Compound & Space group & Method & Atomic volume [A^3/atom] \\
\hline
Sc4YN5 & C2/m & SevenNet-l3i5+D3(BJ) (machine-learned potential) & 11.9 \\